Calculated properties

Calculations on PtO2 in Fd-3m (temperature: 300) with Boltzmann equation in PET-MAD (on a structure that the potential relaxed and DFT didn't) yield a free path beyond which half of the heat is carried at 300 K by the Boltzmann equation in a learned potential of 225.9 nm.